DFT results

the gas-phase reaction IrCp(CO)(N2) → IrCp(N2) + CO; PBE0-D3(BJ); Ir-C distance to the leaving ligand in the reactant 1.835 Å; total Wiberg-Mayer bond order to the leaving ligand 1.19; relaxed force constant of the bond that breaks 442 N/m; Bader charge on the leaving ligand in the reactant -0.21 e; electronic dissociation energy to unrelaxed fragments 314 kJ/mol
gas-phase reaction Ir(hfac)(CO)2 → Ir(hfac)(CO) + CO, hfac: hexafluoroacetylacetonato; PBE0-D3(BJ); Ir-C distance to the leaving ligand in the reactant 1.836 Å; total Wiberg-Mayer bond order to the leaving ligand 1.14; relaxed force constant of the bond that breaks 443 N/m; Bader charge on the leaving ligand in the reactant -0.09 e; electronic dissociation energy to unrelaxed fragments 336 kJ/mol
gas-phase reaction Ir(hfac)(C2H4)2 → Ir(hfac)(C2H4) + C2H4, hfac: hexafluoroacetylacetonato; PBE0-D3(BJ); Ir-C distance to the leaving ligand in the reactant 2.095 Å; total Wiberg-Mayer bond order to the leaving ligand 1.24; Bader charge on the leaving ligand in the reactant -0.06 e; electronic dissociation energy to unrelaxed fragments 322 kJ/mol
the gas-phase reaction IrCl(CO)2 → IrCl(CO) + CO; PBE0-D3(BJ); Ir-C distance to the leaving ligand in the reactant 1.812 Å; total Wiberg-Mayer bond order to the leaving ligand 1.22; relaxed force constant of the bond that breaks 368 N/m; Bader charge on the leaving ligand in the reactant -0.07 e; electronic dissociation energy to unrelaxed fragments 306 kJ/mol